First-principles data

Formula & Case & Theory & Remark & Result \\
\hline
Fe$_{3}$(CO)$_{9}$S$_{2}$ in the solid state & molecular crystal, space group P-1, 2 formula units per primitive cell & r2SCAN-D4//rev-vdW-DF2 & the same calculation in rev-vdW-DF2 missed its lab check on differences between like compounds & static sublimation energy (no vibrations) 109.2 kJ/mol; sublimation enthalpy at 298 K 104.5 kJ/mol; D4 dispersion part of the static sublimation energy 72.7 kJ/mol \\
solid Al(C4H11N)(StBu)3 (C4H11N has SMILES CCN(C)C) & molecular crystal, space group Pbca, 8 formula units per primitive cell & PBE0-D4//rev-vdW-DF2 & the same calculation in rev-vdW-DF2 missed its lab check on differences between like compounds & static sublimation energy (no vibrations) 117.2 kJ/mol; sublimation enthalpy at 298 K (estimated as the static energy minus 2RT) 112.2 kJ/mol; D4 dispersion part of the static sublimation energy 133.4 kJ/mol \\